Formula & System & Functional & Remark & Result \\
\hline
zinc blende carborundum & Mn$_{\mathrm{i}}$, net charge: +2, number of unpaired electrons: 5 & HSE06 & - & d_Mn–C (4 nearest C) 1.95 angstrom; k$_{stretch}$(Mn–C) for the 4 nearest C atoms 13.1 eV/Å²; d_Mn–Si (6 nearest Si) 2.34 angstrom; k$_{stretch}$(Mn–Si) for the 6 nearest Si atoms 8.3 eV/Å² \\
Ga-Zn-O in the amorphous phase (Ga:Zn at. ratio 2:1) & Zn atom (neighbours O at 1.87, 1.89 and 1.91 Å; nearest metal Ga at 2.91 Å; 3.47 Å from the defect) at an O vacancy (charge +2; the missing O was bonded to 3 Ga; nearest metals Ga at 1.9 Å, Ga at 1.9 Å, Ga at 2.1 Å, Ga at 3.2 Å and Zn at 3.5 Å) & HSE06 on r2SCAN geometries & such values missed their lab check; a learned potential made the glass; includes a lasting rearrangement of the glass & ⁶⁷Zn quadrupolar coupling constant C_Q 53.9 MHz; electric-field-gradient (EFG) asymmetry η 0.25 \\
elemental silicon-I & Se$_{\mathrm{Si}}$-Zn$_{\mathrm{Si}}$, net spin moment: 1 μB for charge +1, 0 μB for charge 0 & HISS & the carrier changes its orbital on the way; such barriers missed their lab check, and real ones can be far lower & electron capture barrier from Marcus theory (initial charge state +1) 1.80 eV; Marcus hole-capture barrier, q = 0 0.00 eV \\
reaction Al(dmap)I2* → AlI2* + dmap* on Al/Cu-terminated θ-CuAl2(101) & dmap: 1-dimethylamino-2-propoxide & RPBE//rev-vdW-DF2 & an earlier saddle may be higher; the reactant is unbound in this method, so this means little & activation energy (E$_a$) relative to the adsorbed reactant state 0.70 eV \\
interstitial O near the interface of amorphous HfO2 on amorphous Al2O3 & 0.3 Å into the amorphous Al2O3 from interface 2, bonded to 2 Al + 1 Hf at charge 0, bonded to 2 Al + 1 Hf at charge -2 & TASK & one site in one model; includes a wider rearrangement of the stack; the defect moves or rebonds away from this site; not converged with the cell's size; the same calculation in HSE06 missed its lab check & disproportionation energy U_eff for 2 D^q → D^(q+1) + D^(q−1), q = -1 -0.70 eV \\
Si_2O≡Si dangling bond near the Si(001)/Al$_2$O$_3$ interface & 0.6 Å into the Si from interface 1, the upper (001) face of Si against Al2O3, total charge 0, reaction: among the atoms of Si-H + HCl, a step that breaks Si-H and O-H and forms Si-Cl, Al-O and H-H & r2SCAN+rVV10 & one path at one site in one model; the products have a lower arrangement; not checked against measurements & FS energy vs. lone neutral passivated center and HCl(g) 0.14 eV \\
thermal ALD of Rh on Rh(211) from Rh(EtCp)(chd), then H2 & doses: 10 Pa for 2 s then 100 Pa for 10 s, with 5 s purges, chd: 1,3-cyclohexadiene & a mean-field microkinetic model on RPBE//rev-vdW-DF2 (worse than guessing on published processes) & this model missed its lab check; every site acts as a step edge in the model; the precursor already loosens a ligand as it lands; the model has no sink for the precursor's carbon, so any that stays limits growth; no sign that the precursor is stable; near this end, growth that counts as self-limited may still rise with the dose & maximum ALD window temperature in a 50–400 °C scan 175 °C \\
elementary step Al(C$_2$H$_5$)Cl* + * → AlCl* + C$_2$H$_5$* on Al-terminated Ni$_2$Al$_3$(10$\bar{1}$1) & - & RPBE//rev-vdW-DF2 & this method puts whole depositions too far uphill & surface reaction energy ΔE, each adsorbate in its own cell -0.54 eV \\
gas-phase ligand exchange TaH3Cp2 + SiH3N(CH3)2 → TaH2(N(CH3)2)Cp2 + SiH4 & - & r2SCAN-D4//ωB97X-D3(BJ) & not checked against measurements & activation enthalpy at 298 K relative to the separated reactants on the singlet surface 130.9 kJ/mol \\
Al$_2$O$_3$ on (0001)-oriented Al$_{0.25}$Ga$_{0.75}$N & O atom (bonded to 3 Al at 1.74 to 1.90 Å; 2.2 Å from the defect's centre; 3.0 Å into the amorphous Al2O3 from the interface at the Ga face (0001) of Al0.25Ga0.75N) at an O vacancy (charge 0; 3.6 Å into the amorphous Al2O3 from the interface at the Ga face (0001) of Al0.25Ga0.75N) in a stack & r2SCAN ΔSCF on HSE06 geometries & atoms' shifts narrowly missed their lab check; one small model of the interface; the glass has partly ordered & O 1s chemical shift relative to the same atom in the absence of the defect 0.10 eV \\
the gas-phase silylation Pt(CH3)2(cod) + SiHCl3 → Pt(SiCl3)(CH3)(cod) + CH4 & cod: 1,5-cyclooctadiene & r2SCAN-D4//ωB97X-D3(BJ) & not checked against measurements & 298 K enthalpy of the transition structure for elementary step 2 of 2 on the singlet PES relative to infinitely separated reactants 34.0 kJ/mol \\
PtCl2(CO)2 adsorbed on Si-terminated PtSi(011) (axes b < a < c) precovered with 3.8 CH3 per nm² & supercell area of 1.58 nm² & RPBE//rev-vdW-DF2 & the same calculation in rev-vdW-DF2 missed its lab check on clean surfaces; the layer rearranges into a higher form than its reference, and a lower one may exist; an adsorbed state may be short-lived; it may split as it lands & surface binding energy of the adsorbate, E$_b$ (negative if bound) 1.53 eV \\
amorphous In-Ga-Zn oxide (In:Ga:Zn = 2:1:1) & O atom (bonded to 2 In and 2 Zn; 2.92 Å from the defect) at an O vacancy with one H 2.6 Å away (charge -1; as H on metal; the missing O was bonded to 1 In, 1 Ga and 2 Zn; the metals nearest to the vacant site are Ga at 1.6 Å, In at 1.7 Å, Zn at 2.2 Å, Zn at 2.3 Å and Zn at 3.6 Å) & HSE06 on r2SCAN geometries & such values missed their lab check; a learned potential made the glass; metals trap two of the electrons, and in HSE06 such forms are almost never as stable as charge +1 & ¹⁷O QCC (C_Q) 2.46 MHz \\
amorphous Ga-Zn oxide (Ga:Zn = 1:1) & Ga atom (with a share of the trapped electrons; neighbours O at 1.86, 1.97 and 2.11 Å; nearest metal Zn at 2.59 Å; 1.55 Å from the defect) at an O vacancy (charge 0; the missing O was bonded to 2 Ga and 1 Zn; nearest metals Ga at 1.6 Å, Zn at 1.7 Å, Ga at 2.8 Å, Zn at 3.0 Å and Ga at 3.2 Å) & HSE06 ΔSCF on r2SCAN geometries & not checked against measurements; a learned potential made the glass & Ga 2p core-level shift (CLS) from the mean Ga binding energy in the pristine film -0.43 eV \\
zinc blende aluminium antimonide & Nb$_{\mathrm{Al}}$ & HSE06 & a further charge may be stable; a charge may not be stable & highest stable charge state 1 e \\
penetration of atomic carbon into the aluminum-terminated (110) surface of Al$_3$Ta & C coverage 1.4 × 10¹⁴ cm⁻², on-surface → subsurface (to 2.15 Å depth), lowest-energy site for each & rev-vdW-DF2 + harmonic transition-state theory & not checked against measurements & log₁₀(k/s⁻¹) at 200 °C 2.0; log₁₀(k/s⁻¹) at 300 °C 4.0; log₁₀(k/s⁻¹) at 400 °C 5.3 \\